DFT results

MS2 gives MgInF5 in Immm a formation energy of -2.79 eV per atom. PET-OMat-S (machine-learned potential) predicts that In4Ga3AlP8 in P-4m2 has a lowest optical phonon at the zone centre (negative if imaginary) of 42.64 cm⁻¹. MACE-MPA-0 (machine-learned potential) predicts that CuPdTi2 in Pm has a formation energy of -0.30 eV per atom. MS-PBEl predicts that ZrNi2Sn in P63/mmc (on the lattice of ZrNi2Ge) has a calculated band gap of 0.00 eV. Experiment gives unstrained ZrNi2Sn (Heusler, Fm-3m) a band gap of 0 eV (a metal, no gap). SCAN gives Tl4CdHgSi2Se8 in P-42m an electron effective mass of 0.42 electron masses. PET-OMat-S (machine-learned potential) predicts that ZrCoNiZn in F222 (+1.5% biaxial strain parallel to (110)) (remark: doubtful: it relaxed to a cell whose proportions differ from the given one's by over 8%) has a volume of 14.1 Å³ per atom. BEEF-vdW predicts that MgCoIr2B in P4/mmm has a volume of 13.2 Å³ per atom. MS-B86bl predicts that NaLu2NbO6 in R3 (R3 order with 25% unlike pairs) (remark: doubtful: it includes the strain energy of another functional's geometry) has an energy relative to the R3 order with 100% unlike pairs of 21.76 meV/atom. DFT (PBEsol) predicts that TiNb2TaC4 in P2/m has a calculated band gap of 0.00 eV. DFT (PBEsol) predicts that Ca3CdO in Pm-3m has a density of states within about 0.2 eV of the Fermi level of 0.624 states/eV per atom and an elastic constant C44 of 43.72 GPa. TASK predicts that SnPbSeTe in P4/nmm (-0.75% biaxial strain in the (001) plane) has a median energy of the optical transitions of 2.238 eV. DFT (PBEsol) predicts that Nb2MoAl7Co in Cm (remark: without LO-TO splitting) has a highest zone-center phonon of 398 cm⁻¹.